Computed values

According to DFT-HSE06, SrZrB2O6 (space group R-3) has a volume of 12 Å³/atom. According to a fit to the RPA's screening (on r²SCAN's bands), In3ScO6 (space group Ia-3) has an inverse range of the screening of 1.38 Å⁻¹. At the DFT-r2SCAN level, Nb15SrN20 (space group Cm) shows a net moment of 0.0 μB/atom. According to r²SCAN+rVV10, In32CuAs7P24 (space group Cmm2) has a shear modulus of 30 GPa and a Young's modulus of 77 GPa. At the r²SCAN+rVV10 level, In3PdMg(100) (space group P21/c) shows a work function of 4.1 eV. According to DFT-r2SCAN, IrTiGe (space group Ima2) has an energy of formation of -0.8 eV/atom. According to DFT-r2SCAN, RhHoO3 perovskite has an energy of formation of -2.5 eV/atom. At the DFT-r2SCAN level, Sc17Ir6ReO36 (space group P1) (remark: the magnetic order is undecided) shows a net moment of 0.0 μB/atom.